| compound | system | theory | remark | mean length of the stretching bonds [Å] |
|---|---|---|---|---|
| α-cristobalite SiO2(101) with 4.9 single silanols per nm² | band of the antisymmetric Ga-C stretch of CH3 bonded to Ga (one mode per cell) at the reacting site after the step O-SiMe3* + GaMe3 → O-GaMe2* + SiMe4 (earlier: SiMe3(NMe2) binds at O-H and loses NMe2 as HNMe2), 1.6 nm² cell | GGA-PBEsol | the product may have lower forms | 1.941 |